PtSnO4 [I4_1md, tetragonal] by r2SCAN meta-GGA → frequency of the strongest Raman-active phonon 703 1/cm, integrated intensity of the strongest Raman line as a percentage of the total 22, differential Raman cross section per unit volume of the strongest line 500 ×10⁻⁹ per cm per sr, summed Raman efficiency ΣS_i (all peaks) 2200 ×10⁻⁹ per cm per sr, mean ε_∞ 6.49
Ni2NbSn [Fm-3m] by r2SCAN meta-GGA → frequency of the strongest Raman-active phonon 118 1/cm